First-principles data

amorphous SiO2 with 4.1 F per nm², tetrakis(ethylmethylamido)hafnium adsorbed, 1.45 nm² cell by transition-state theory on rev-vdW-DF2//r2SCAN+rVV10 (remark: not checked against measurements; one patch of a glass that a learned potential made; the slab has a lower form) → log10 of the molecular desorption rate constant in s⁻¹ at 150 °C 11.0